compound & symmetry & functional & V/N [Å3/atom] \\
\hline
ordered In0.375Al0.625Sb & P3m1 & PET-MAD-S 1.6 (machine-learned potential) & 31.5 \\